Calculated properties

crystal, space group, case, method, remark, result
Lu6O6SeS2, "P-31m, no. 162", -, LAK, -, theoretical smallest direct gap 3.522 eV
CsNa2Sb, "Fm-3m, no. 225", -, r2SCAN, -, volume 32.9 Å³/atom
In6WO12, R-3, -0.75% biaxial strain in the (11-20) plane, HSE06, -, "theoretical smallest direct gap 3.824 eV; energy relative to the unstrained cell 1.363 meV/atom; mean in-plane stress, positive in tension -2.083 GPa"
GeSn6C, Amm2, -, SCAN, doubtful: it includes the strain energy of another functional's geometry, formation energy 0.45 eV/atom